Crystal; Symmetry; Method; Lowest optical phonon frequency at Γ (imaginary shown as negative) [1/cm]
WRh3; Pm-3m; GGA-PBEsol; 100.9